We ran PBEsol ΔSCF on r2SCAN geometries on a magnesium substitutional on germanium in alpha-quartz GeO<sub>2</sub> (P3<sub>1</sub>21) (charge -2, atom: Ge with 4 O at 1.69 to 1.79 Å, 3.2 Å from the defect) (remark: such values missed their lab check) and found that its Ge 2p core-level shift relative to the perfect crystal is -1.79 eV.
We ran ωB97X-D3(BJ) on gaseous ScCl3(SMe2)⁻ (doublet, anion of: trichloro(dimethyl sulfide)scandium) and found that its stockholder (Hirshfeld) charge on Sc is 0.14 e, its least positive Hirshfeld partial charge among the chlorine atoms is -0.42 e, its highest Hirshfeld charge on any Cl atom is -0.38 e, its Hirshfeld charge on the dimethyl sulfide ligand is 0.07 e, its spin population (Hirshfeld) of the scandium atom is 0.83 and its minimum Cl atomic spin population (Hirshfeld) is 0.01.
We ran optB88-vdW//rev-vdW-DF2 on an adlayer of N(CH3)2 on Si-terminated TaSi2(10-12) (1.53 nm² cell) (remark: not checked against measurements; the surface itself rearranges) and found that its adsorbate formation energy, averaged over all adsorbates at 4.6/nm², with respect to CH<sub>4</sub>(g), NH<sub>3</sub>(g) and H<sub>2</sub>(g) is 0.99 eV, its adsorbate formation energy, averaged over all adsorbates at 5.2/nm², with respect to CH<sub>4</sub>(g), NH<sub>3</sub>(g) and H<sub>2</sub>(g) is 1.17 eV and its adsorbate formation energy, averaged over all adsorbates at 5.9/nm², with respect to CH<sub>4</sub>(g), NH<sub>3</sub>(g) and H<sub>2</sub>(g) is 1.40 eV.
When the gas-phase reaction Ti(NEt2)4 + H2O → Ti(NEt2)3(OH) + HNEt2 is calculated with ωB97M-V//PBE0-D3(BJ) (remark: not checked against measurements), the enthalpy of reaction at 298 K is -64.1 kJ mol⁻¹, the Δ<sub>r</sub>G (298 K, 1 bar) is -79 kJ mol⁻¹, the Δ<sub>r</sub>G (500 K, 1 bar) is -91 kJ mol⁻¹ and the Δ<sub>r</sub>G (700 K, 1 bar) is -101 kJ mol⁻¹.
We ran r2SCAN+rVV10 on TiO<sub>2</sub> with a rutile-type crystal structure ((111) film, -1% biaxial strain, space group C2/m, ideal rutile axes with a ≤ b) (remark: this method missed its lab check; r2SCAN+rVV10 missed a lab check of how strain shifts anatase's soft mode; undoped rutile TiO2 comes out much too soft) and found that its polar soft-mode frequency ω<sub>SM</sub> along a is 84 1/cm, its soft TO mode frequency for E ∥ b is 84 1/cm, its soft phonon frequency for polarization along c is 84 1/cm, its relative weight of the soft mode in the phonon part of the permittivity (E ∥ a) is 0.21, its Δε<sub>soft</sub>/ε<sub>ion</sub> along b is 0.21 and its relative weight of the soft mode in the phonon part of the permittivity (E ∥ c) is 0.27.
When the vacancy V_W in free-standing ML 2H-WS<sub>2</sub> (2% tensile biaxial strain) is calculated with dielectric-dependent range-separated hybrid r2SCAN (remark: a charge is only barely stable), the equilibrium charge state at midgap is 0.00 e, the q<sub>max</sub> (stable charge states) is 1 e and the stable charge state, min. is -2 e.
We ran GGA-PBEsol on a single W adatom on the Mo(110) surface alloy with 25 at.% Si in the outermost layer (remark: the same calculation in r2SCAN+rVV10 missed its lab check on metal adatoms; the added element's arrangement is assumed) and found that its atomic adsorption energy with respect to the isolated atom (negative means binding) is -6.942 eV.
When a hydrogen interstitial defect complexed with a sulfur substitutional on oxygen in monoclinic HfO<sub>2</sub> (charge state +3, 3-fold coordinated O site, C1 symmetry) is calculated with RPBE at r2SCAN's lattice, the length of the defect's H-O bond is 0.983 Å, the H···O distance from the defect H atom to the nearest acceptor it points toward is 1.915 Å and the length of the defect's S-O bond is 1.718 Å.